Simulation summary

amorphous InGaZnO4 (cooled at 3 K/ps), In atom (bonded to 5 O at 2.07 to 2.21 Å), defect-free, quenched sample 3 / HSE06 on r²SCAN geometries (remark: such values missed their lab check, which had only other elements; a learned potential made the glass) / ¹¹⁵In C_Q: 228 MHz
non-crystalline In-Zn oxide of metal composition In:Zn = 5:1, In atom (bonded to 5 O; 3.53 Å from the defect) at an O vacancy holding two H (charge +2; as one H on metal and a hydroxyl; the missing O was bonded to 3 In; nearest metals In at 2.1 Å, In at 2.1 Å, In at 2.3 Å, In at 3.4 Å and In at 3.6 Å) / r2SCAN (remark: such values missed their lab check, which had only other elements; a learned potential made the glass; includes a lasting rearrangement of the glass) / ¹¹⁵In C_Q: 86 MHz / quadrupolar asymmetry parameter η$_Q$: 0.32
amorphous In-Ga-Zn-O (In:Ga:Zn = 3:2:1), In atom (bonded to 6 O; 3.88 Å from the defect) at an O vacancy (charge 0; the missing O was bonded to 2 In and 2 Ga; nearest metals In at 1.9 Å, Ga at 2.2 Å, In at 2.3 Å, Ga at 2.4 Å and In at 2.9 Å) / HSE06 on r²SCAN geometries (remark: such values missed their lab check, which had only other elements; a learned potential made the glass; the sign means little, as η is near 1) / ¹¹⁵In C_Q: 323 MHz
amorphous In-Ga-Zn oxide (In:Ga:Zn = 5:1:6), In atom (bonded to 5 O; 3.70 Å from the defect) at interstitial H (charge +1; as a hydroxyl; nearest metals Zn at 2.5 Å, In at 2.5 Å, Ga at 2.6 Å, Zn at 2.7 Å and Zn at 3.0 Å) / HSE06 on r²SCAN geometries (remark: such values missed their lab check, which had only other elements; a learned potential made the glass; includes a lasting rearrangement of the glass) / ¹¹⁵In C_Q: -285 MHz
non-crystalline In-Zn oxide of metal composition In:Zn = 1:1, In atom (bonded to 5 O; to 6 O without the defect; 2.48 Å from the defect) at an O vacancy holding two H (charge +2; as one H on metal and a hydroxyl; the missing O was bonded to 2 In and 1 Zn; nearest metals Zn at 1.9 Å, In at 2.0 Å, In at 2.3 Å, In at 3.2 Å and In at 3.4 Å) / r2SCAN (remark: such values missed their lab check, which had only other elements; a learned potential made the glass) / ¹¹⁵In C_Q: 258 MHz / quadrupolar asymmetry parameter η$_Q$: 0.49
amorphous In-Ga-Zn-O (In:Ga:Zn = 10:1:1), In atom (bonded to 5 O; 3.89 Å from the defect) at an O vacancy (charge +2; the missing O was bonded to 4 In; nearest metals In at 2.2 Å, In at 2.5 Å, In at 2.6 Å, In at 2.6 Å and In at 3.7 Å) / HSE06 on r²SCAN geometries (remark: such values missed their lab check, which had only other elements; a learned potential made the glass) / ¹¹⁵In C_Q: -88 MHz
amorphous In-Ga-Zn-O (In:Ga:Zn = 1:2:1), In atom (with a share of the trapped electrons; neighbours O at 2.23, 2.24 and 2.33 Å; nearest metal Zn at 3.00 Å; 2.3 Å from the defect) at an O vacancy holding one H (charge -1; as H on metal; the missing O was bonded to 3 In and 1 Ga; nearest metals Ga at 2.3 Å, In at 2.3 Å, In at 2.4 Å, In at 2.5 Å and Zn at 3.1 Å) / r2SCAN (remark: such values missed their lab check, which had only other elements; a learned potential made the glass; it may ionize in a larger cell; metals trap two of the electrons, and in HSE06 such forms are almost never as stable as charge +1; includes a lasting rearrangement of the glass) / ¹¹⁵In C_Q: -274 MHz / quadrupolar asymmetry parameter η$_Q$: 0.73
amorphous In-Ga-Zn oxide (In:Ga:Zn = 2:1:3), In atom (bonded to 5 O; to 6 O without the defect; 2.38 Å from the defect) at an O vacancy (charge +2; the missing O was bonded to 1 In and 2 Zn; nearest metals Zn at 2.2 Å, Zn at 2.3 Å, In at 2.4 Å, Zn at 3.1 Å and In at 3.1 Å) / r2SCAN (remark: such values missed their lab check, which had only other elements; a learned potential made the glass) / ¹¹⁵In C_Q: -322 MHz / quadrupolar asymmetry parameter η$_Q$: 0.55
non-crystalline In-Ga oxide of metal composition In:Ga = 1:1, In atom (with a share of the trapped electrons; neighbours O at 2.08, 2.14, 2.19 and 2.21 Å; nearest metal In at 2.93 Å; 2.53 Å from the defect) at interstitial H (charge -1; as a hydroxyl; nearest metals Ga at 2.3 Å, In at 2.5 Å, In at 2.7 Å, In at 2.7 Å and In at 2.9 Å) / LAK on r²SCAN geometries (remark: such values missed their lab check, which had only other elements; a learned potential made the glass; metals trap two of the electrons, and in HSE06 such forms are almost never as stable as charge +1) / ¹¹⁵In C_Q: 251 MHz / quadrupolar asymmetry parameter η$_Q$: 0.10
amorphous In-Ga-Zn oxide (In:Ga:Zn = 2:1:2), In atom (bonded to 6 O; to 5 O without the defect; 2.81 Å from the defect) at interstitial H (charge -1; as a hydroxyl; nearest metals Zn at 2.5 Å, In at 2.6 Å, Ga at 2.6 Å, Zn at 2.6 Å and Zn at 2.7 Å) / LAK on r²SCAN geometries (remark: such values missed their lab check, which had only other elements; a learned potential made the glass; it may ionize in a larger cell; metals trap two of the electrons, and in HSE06 such forms are almost never as stable as charge +1) / ¹¹⁵In C_Q: 185 MHz
amorphous In-Ga-Zn oxide (In:Ga:Zn = 3:1:1), In atom (with a share of the trapped electrons; neighbours O at 2.10, 2.25, 2.28 and 2.29 Å; nearest metal In at 2.78 Å; 4.9 Å from the defect) at interstitial H (charge -1; as a hydroxyl; nearest metals Zn at 2.5 Å, Ga at 2.5 Å, Zn at 2.5 Å, In at 2.6 Å and In at 2.8 Å) / LAK on r²SCAN geometries (remark: such values missed their lab check, which had only other elements; a learned potential made the glass; it may ionize in a larger cell; metals trap two of the electrons, and in HSE06 such forms are almost never as stable as charge +1; includes a lasting rearrangement of the glass) / ¹¹⁵In C_Q: -223 MHz / quadrupolar asymmetry parameter η$_Q$: 0.58
amorphous In-Ga-Zn oxide (In:Ga:Zn = 2:2:1), In atom (bonded to 5 O at 2.09 to 2.23 Å) (the lower in coupling of 2 such), defect-free, quenched sample 5 / LAK on r²SCAN geometries (remark: such values missed their lab check, which had only other elements; a learned potential made the glass; the sign means little, as η is near 1) / ¹¹⁵In C_Q: 170 MHz
non-crystalline In-Zn oxide of metal composition In:Zn = 2:1, In atom (bonded to 5 O; 3.74 Å from the defect) at an O vacancy holding two H (charge 0; as two H on metals; the missing O was bonded to 2 In and 2 Zn; nearest metals In at 2.1 Å, Zn at 2.2 Å, Zn at 2.3 Å, In at 2.3 Å and Zn at 3.3 Å) / LAK on r²SCAN geometries (remark: such values missed their lab check, which had only other elements; a learned potential made the glass) / ¹¹⁵In C_Q: 201 MHz
amorphous In-Ga-Zn oxide (In:Ga:Zn = 1:1:2), In atom (bonded to 5 O at 2.06 to 2.27 Å), defect-free, quenched sample 2 / r²SCAN with semicore states (remark: such values missed their lab check, which had only other elements; a learned potential made the glass) / ¹¹⁵In C_Q: -176 MHz
amorphous In-Ga-Zn-O (In:Ga:Zn = 1:3:6), In atom (bonded to 5 O; 3.77 Å from the defect) at interstitial H (charge -1; as H on metal; nearest metals Zn at 1.7 Å, Zn at 1.7 Å, Ga at 2.6 Å, Zn at 2.7 Å and Ga at 3.0 Å) / r2SCAN (remark: such values missed their lab check, which had only other elements; a learned potential made the glass; usually not the lowest form at this charge) / ¹¹⁵In C_Q: 264 MHz / quadrupolar asymmetry parameter η$_Q$: 0.87
amorphous In2O3, In atom (neighbours O at 2.09, 2.15, 2.21, 2.30 and 2.49 Å; H at 1.75 Å; nearest metal In at 3.12 Å; 1.75 Å from the defect) at interstitial H (charge -1; as H on metal; nearest metals In at 1.8 Å, In at 2.3 Å, In at 2.5 Å, In at 2.5 Å and In at 3.2 Å) / r2SCAN (remark: such values missed their lab check, which had only other elements; a learned potential made the glass; usually not the lowest form at this charge) / ¹¹⁵In C_Q: -341 MHz / quadrupolar asymmetry parameter η$_Q$: 0.33
amorphous In-Ga-Zn-O (In:Ga:Zn = 1:3:2), In atom (bonded to 5 O; 2.95 Å from the defect) at an O vacancy holding two H (charge +2; as one H on metal and a hydroxyl; the missing O was bonded to 1 In, 1 Ga and 2 Zn; nearest metals Ga at 1.7 Å, Zn at 2.1 Å, Zn at 2.3 Å, In at 2.8 Å and Ga at 3.5 Å) / HSE06 on r²SCAN geometries (remark: such values missed their lab check, which had only other elements; a learned potential made the glass) / ¹¹⁵In C_Q: -311 MHz
amorphous In-Ga-Zn-O (In:Ga:Zn = 4:2:3), In atom (bonded to 5 O; 3.64 Å from the defect) at interstitial H (charge -1; as H on metal; nearest metals In at 1.8 Å, Ga at 2.3 Å, Ga at 2.7 Å, Zn at 2.8 Å and Zn at 3.0 Å) / LAK on r²SCAN geometries (remark: such values missed their lab check, which had only other elements; a learned potential made the glass; usually not the lowest form at this charge) / ¹¹⁵In C_Q: 345 MHz
amorphous In-Ga oxide (In:Ga = 1:2), In atom (bonded to 5 O at 2.07 to 2.25 Å), defect-free, quenched sample 2 / r2SCAN (remark: such values missed their lab check, which had only other elements; a learned potential made the glass) / ¹¹⁵In C_Q: -263 MHz / quadrupolar asymmetry parameter η$_Q$: 0.58
amorphous In-Ga-Zn-O (In:Ga:Zn = 4:1:1), In atom (bonded to 6 O at 2.06 to 2.52 Å), defect-free, quenched sample 2 / HSE06 on r²SCAN geometries (remark: such values missed their lab check, which had only other elements; a learned potential made the glass; the sign means little, as η is near 1) / ¹¹⁵In C_Q: 329 MHz
non-crystalline In-Ga oxide of metal composition In:Ga = 3:1, In atom (neighbours O at 2.03, 2.08, 2.11, 2.12 and 2.31 Å; nearest metal In at 3.19 Å; 2.42 Å from the defect) at an O vacancy (charge +2; the missing O was bonded to 4 In; nearest metals In at 2.4 Å, In at 2.5 Å, In at 2.6 Å, In at 3.1 Å and In at 3.2 Å) / r2SCAN (remark: such values missed their lab check, which had only other elements; a learned potential made the glass; includes a lasting rearrangement of the glass) / ¹¹⁵In C_Q: 230 MHz / quadrupolar asymmetry parameter η$_Q$: 0.10
amorphous In-Ga-Zn oxide (In:Ga:Zn = 2:3:1), In atom (bonded to 6 O at 2.12 to 2.25 Å), defect-free, quenched sample 1 / r²SCAN with semicore states (remark: such values missed their lab check, which had only other elements; a learned potential made the glass) / ¹¹⁵In C_Q: 141 MHz
amorphous In-Ga-Zn-O (In:Ga:Zn = 5:1:3), In atom (bonded to 5 O; 3.54 Å from the defect) at interstitial H (charge -1; as a hydroxyl; nearest metals Zn at 2.4 Å, Zn at 2.5 Å, In at 2.5 Å, In at 2.9 Å and In at 3.3 Å) / LAK on r²SCAN geometries (remark: such values missed their lab check, which had only other elements; a learned potential made the glass; it may ionize in a larger cell; metals trap two of the electrons, and in HSE06 such forms are almost never as stable as charge +1; includes a lasting rearrangement of the glass) / ¹¹⁵In C_Q: 214 MHz
amorphous In-Ga-Zn oxide (In:Ga:Zn = 1:1:4), In atom (bonded to 6 O; 3.59 Å from the defect) at an O vacancy holding one H (charge -1; as H on metal; the missing O was bonded to 1 Ga and 2 Zn; nearest metals Zn at 1.6 Å, Zn at 1.7 Å, Zn at 2.1 Å, Zn at 2.2 Å and Zn at 3.3 Å) / LAK on r²SCAN geometries (remark: such values missed their lab check, which had only other elements; a learned potential made the glass; it may ionize in a larger cell; metals trap two of the electrons, and in HSE06 such forms are almost never as stable as charge +1; includes a lasting rearrangement of the glass) / ¹¹⁵In C_Q: 207 MHz
amorphous In-Ga-Zn-O (In:Ga:Zn = 2:1:1), In atom (bonded to 6 O; 3.84 Å from the defect) at an O vacancy holding two H (charge +2; as one H on metal and a hydroxyl; the missing O was bonded to 2 In and 2 Zn; nearest metals Zn at 1.9 Å, In at 2.2 Å, In at 2.2 Å, Zn at 2.6 Å and Zn at 3.5 Å) / HSE06 on r²SCAN geometries (remark: such values missed their lab check, which had only other elements; a learned potential made the glass) / ¹¹⁵In C_Q: -114 MHz